Calculated properties

According to RPA@r²SCAN, Pt2P (No. 123) has a ΔHf of -0.13 eV atom⁻¹.

According to MS0, Co6InGa3Al2 (Cm) (remark: doubtful: it includes the strain energy of another functional's geometry) has a ΔHf of -0.33 eV atom⁻¹.

At the HSE06 level, Y2AuMg (No. 225) (remark: doubtful: it includes the strain energy of another functional's geometry) shows a ΔHf of -0.47 eV atom⁻¹.

According to PBEsol, CsTl2NbTe4 (No. 121) has a ΔHf of -0.42 eV atom⁻¹.

According to vdW-DF-cx, Mn4Fe2AlGa (No. 47) (remark: doubtful: it includes the strain energy of another functional's geometry) has a ΔHf of -0.03 eV atom⁻¹.

According to r²SCAN, Ag7Cu (I4/mmm) has a ΔHf of 0.04 eV atom⁻¹.

According to PET-OMAD-S (machine-learned potential), Pt4SeS5Te2 (No. 1) (remark: doubtful: it includes the strain energy of another functional's geometry) has a ΔHf of -0.38 eV atom⁻¹.

At the MACE-MPA-0 (machine-learned potential) level, MoZn4Cd2 (No. 139) shows a ΔHf of 0.09 eV atom⁻¹.

At the BEEF-vdW level, Mg2La3Sn (No. 65) shows a ΔHf of -0.35 eV atom⁻¹.

According to r²SCAN, Hf2VWNi2Si6 (No. 8) has a ΔHf of -0.40 eV atom⁻¹.

According to AM05, Ba2Pd4AuBi3 (No. 115) has a ΔHf of -0.57 eV atom⁻¹.

According to WC, Ag2CdSnSSe3 (No. 39) (remark: doubtful: it includes the strain energy of another functional's geometry) has a ΔHf of -0.24 eV atom⁻¹.

According to WC, ScInPo2 (No. 164) has a ΔHf of -0.61 eV atom⁻¹.

According to r²SCAN+D3(BJ), C4H5N3Se5 (P-1) has a ΔHf of 0.18 eV atom⁻¹.

According to RPA@r²SCAN, Ba3CaSe4 (P4/mmm) has a ΔHf of -2.30 eV atom⁻¹.

According to PBEsol, Cs2KRhCl6 (Fm-3m) has a ΔHf of -1.53 eV atom⁻¹.

At the r²SCAN level, Cu2Bi2ZrO4SeS (Cmcm) shows a ΔHf of -1.54 eV atom⁻¹.

According to rVV10, C3H5NS2 (No. 2) has a ΔHf of -0.13 eV atom⁻¹.

According to LDA, Zr5NiZn4 (No. 123) (remark: doubtful: it includes the strain energy of another functional's geometry) has a ΔHf of -0.29 eV atom⁻¹.

At the PET-OMat-S (machine-learned potential) level, PbSn4ZnSe6 (No. 10) shows a ΔHf of -0.43 eV atom⁻¹.

At the r²SCAN+SOC level, MgPo (No. 216) shows a ΔHf of -0.65 eV atom⁻¹.

At the RPA@r²SCAN level, RbRhSe2 (No. 166) (remark: doubtful: it includes the strain energy of another functional's geometry) shows a ΔHf of -0.82 eV atom⁻¹.

According to TM, Cu2TeSe6 (No. 162) has a ΔHf of 0.04 eV atom⁻¹.

At the MACE-MPA-0 (machine-learned potential) level, MgLa2CoC (No. 123) shows a ΔHf of -0.15 eV atom⁻¹.

At the r²SCAN level, Ti5Nb (No. 38) shows a ΔHf of 0.06 eV atom⁻¹.

According to MACE-MPA-0 (machine-learned potential), TiPtNi2Si4 (No. 6) (remark: doubtful: it relaxed to a cell whose proportions differ from the given one's by over 8%) has a ΔHf of -0.50 eV atom⁻¹.

At the LDA level, Sc4SbTeSeS (No. 10) (remark: doubtful: it includes the strain energy of another functional's geometry) shows a ΔHf of -1.56 eV atom⁻¹.

At the r²SCAN+D3(BJ) level, V2Nb2S5Se3 (Pm) (spins ferromagnetic) (remark: doubtful: it includes the strain energy of another functional's geometry) shows a ΔHf of -1.06 eV atom⁻¹.

According to LDA, Ba3PbO5 (No. 215) (remark: doubtful: it includes the strain energy of another functional's geometry) has a ΔHf of -2.27 eV atom⁻¹.

At the r²SCAN+rVV10 level, WTiSe4 (No. 65) (remark: doubtful: it includes the strain energy of another functional's geometry) shows a ΔHf of -0.61 eV atom⁻¹.

According to optPBE-vdW, CaOF (C2/m) has a ΔHf of -3.21 eV atom⁻¹.

At the r²SCAN level, BaSrZn2Si2 (P-6m2) shows a ΔHf of -0.48 eV atom⁻¹.